At the DFT (r2SCAN) level, a 2D sheet of RhBr3 (rhodium(III) bromide) (C2/m, no. 12) (3 monolayers) shows a theoretical smallest direct gap of 1.624 eV.

According to DFT (PBEsol), a neutral vacant copper site (Va_Cu) (site 3 of 4) in Au5Cu7 (C2/m, no. 12) (supercell of 36 atoms, under copper-rich conditions) has a formation energy of 1.0 eV.

According to DFT (r2SCAN), the (110) surface of Fe3CoNi (P4mm) (3.5 Å film) has a work function of 4.6 eV.

According to hybrid DFT (HSE06), a (010) slab of Ca3PdCu (thickness: approx. 8 Å, indexing: ordered cell, substitution: Ba for outermost Ca) has a theoretical band gap of 0.0 eV.

According to r2SCAN+D3(BJ)-ATM, Ga2Ge2O7(010) (P21/c, no. 14) (4.9 Å thick layer) has an ionization energy of 8.0 eV.

According to DFT (r2SCAN), an iridium substitutional on cobalt (Ir_Co) (site 2 of 3) in LuCo3 (C2/m, no. 12) (1/27 substitution) has a density of states within about 0.4 eV of the Fermi level of 0.817 states/eV per atom, a spin polarisation near the Fermi level of -56.37 %, a net spin moment of the cell of 37.12 μB and a largest spin moment on one atom of 1.848 μB.

According to SevenNet-0 (machine-learned potential), Co6BSn2 (Fm-3m, no. 225) has a shear modulus (Hill average) of 51.11 GPa, a Young's modulus (Hill average) of 141.1 GPa, an elastic constant C11 of 261.3 GPa, an elastic constant C12 of 164.3 GPa, an elastic constant C44 of 52.92 GPa and a Poisson's ratio (Hill average) of 0.380.

At the DFT (LDA) level, Sn substituting for In (next to 1 As and 3 Sb) in In3AlAs2Sb2 (R3m) (1 in 12) (remark: doubtful: it includes the strain energy of another functional's geometry) shows a substitution energy of 0.5 eV.

At the hybrid DFT (HSE06) level, TaPt(110) (Pmma, no. 51) (9.5 Å thick layer) shows a theoretical band gap of 0.0 eV. In the lab, bulk TaPt (phase not stated) shows a band gap of 0 eV (a metal, no gap).

According to HSE12, PtNiF2(11-20) (R-3m, no. 166) (7.0 Å thick layer) has a theoretical band gap of 0.0 eV.

According to DFT (LDA), a cadmium substitutional on indium (Cd_In) in In2GaAl4P7 (Imm2, no. 44) (1/4 substitution) (remark: doubtful: it includes the strain energy of another functional's geometry) has a substitution energy of 1.1 eV.

According to MGGAC, an iron substitutional on niobium (Fe_Nb) in double perovskite strontium aluminum niobate (1/4 substitution) has a net spin moment of the cell of 2.996 μB and a largest spin moment on one atom of 2.587 μB.

According to LDA+SOC, V3W(110) (Fm-3m, no. 225) (8.5 Å thick layer) has a work function of 5.0 eV.

According to DFT (r2SCAN), Rb2K2BeAs2(11-20) (R-3m, no. 166) (11.4 Å thick layer) has an ionization energy of 2.6 eV.

According to DFT (PBEsol), a neutral Pt-on-As antisite (6-fold site) in BaPt2As2 (I4/mmm) (30-atom cell, from the pure elements) has a formation energy of 1.2 eV.

According to hybrid DFT (HSE06), a selenium substitutional on tin (Se_Sn) in chalcopyrite zinc tin phosphide (1/10 substitution) (remark: doubtful: it includes the strain energy of another functional's geometry) has a substitution energy of 2.8 eV.

According to SG4, TlCdInBr6(11-20) (P312, no. 149) (14.0 Å thick layer) (remark: doubtful: it includes the strain energy of another functional's geometry) has a surface energy of 0.1 J/m².

According to PET-MAD-S 1.6 (machine-learned potential), SrAu2SnSe3S (P1, no. 1) has an elastic Debye temperature of 124.8 K.

At the TM level, a neutral iron self-interstitial (Fe_i) in Na4FeO3 (Cc, no. 9) (supercell of 48 atoms) shows a largest spin moment on one atom of 3.321 μB.

According to SevenNet-0 (machine-learned potential), Y2SiSe(11-20) (R-3m, no. 166) (6.1 Å thick layer) has a surface energy of 1.2 J/m².

According to DFT (PBEsol), CuAuSn(100) (I4/mmm, no. 139) (8.2 Å thick layer) (remark: doubtful) has a density of states within about 0.2 eV of the Fermi level of 0.371 states/eV per atom.

At the hybrid DFT (HSE06) level, a lithium substitutional on silver (Li_Ag) in SrAu2Ag2 (I4/mmm, no. 139) (1/10 substitution) shows a density of states within about 0.4 eV of the Fermi level of 0.291 states/eV per atom.

According to OFR2, a neutral Sb vacancy in Ni2AuInSb (P3m1) (45-atom cell) has a density of states within about 0.4 eV of the Fermi level of 0.508 states/eV per atom.

At the SevenNet-l3i5 (machine-learned potential) level, Ba3Al2Bi4 (C2/m) shows a bulk modulus of 30 GPa.

According to DFT (r2SCAN), a neutral vacant copper site (Va_Cu) in CuRhF6 (P-31c, no. 163) (supercell of 48 atoms) has a theoretical gap between filled and empty levels of 0.093 eV.

According to DFT (r2SCAN), a neutral Ge-on-Ti antisite (site 1 of 2) in Ti3NbGe8 (C222) (24-atom cell) has a density of states within about 0.4 eV of the Fermi level of 0.363 states/eV per atom.

At the DFT (r2SCAN) level, a neutral H interstitial in H3CuZnO3Cl (P21/m) (36-atom cell) shows a largest shift of a host atom of 2.235 Å.

According to r2SCAN+D3(BJ), Hf2ZrSnS8 (C2/m) has a formation energy of -1.5 eV per atom.

According to DFT (r2SCAN), a neutral lithium-on-yttrium antisite defect (Li_Y) in Li2LaYTe4 (P2/m, no. 10) (supercell of 32 atoms) has a mean outward shift of the defect site's first shell of neighbours of 0.044 Å and a largest shift of a host atom of 0.087 Å.

According to DD-r2SCANH, cinnabar-type mercury selenide (P3221, no. 154) has a theoretical widest gap near the Fermi level of 1.141 eV and a theoretical gap between filled and empty levels of 1.141 eV. In the lab, HgSe (F-43m) shows a band gap of 0.0 eV (zero-gap material).

At the DFT (r2SCAN) level, a neutral vacant zirconium site (Va_Zr) in ZrGe (zirconium monogermanide) (Cmcm, no. 63) (supercell of 24 atoms, under zirconium-rich conditions) shows a formation energy of 2.7 eV.

At the r2SCAN+D3(BJ)+SOC level, Te (tellurium) (Pm-3m, no. 221) shows a density of states within about 0.2 eV of the Fermi level of 0.540 states/eV per atom and a mean Fermi velocity of 15.00 10⁵ m/s.